Computed values

crystal; space group; functional; remark; magnetic moment per atom [μ_B/atom]
CeNaIO6; P312; DFT-r2SCAN; -; 0.00
Mn3Ni2O8; R3m; DFT-r2SCAN; -; 0.00
GaSr2SbO6; C2/m; DFT-r2SCAN; -; 0.00
InBF4; I41/amd; r2SCAN+rVV10; -; 0.00
Ag3Gd; Pm-3m; DFT-r2SCAN; -; 0.00
ZnMn2Na3P3; P3m1; r2SCAN+rVV10; -; 0.00
YAuGe; P63/mmc; DFT-PBE; -; 0.00
Ti2Co; I4/mmm; DFT-PBE; -; 0.11
NaHg2; P6/mmm; DFT-PBE; -; 0.00
Ca2CO4; Fddd; r2SCAN+rVV10; -; 0.00
CoLa7N2; P-3m1; DFT-r2SCAN; the magnetic order is undecided; 0.00
MnSr2IF5; Immm; DFT-HSE06; -; 0.00
Ni2RbAs4; I4/mmm; r2SCAN+rVV10; -; 0.00
BaAgLiF6; I-4; r2SCAN+rVV10; -; 0.00
LuNaO2; P4/mmm; DFT-r2SCAN; -; 0.00
Co4CaSrAs4; P4/mmm; DFT-r2SCAN; -; 0.31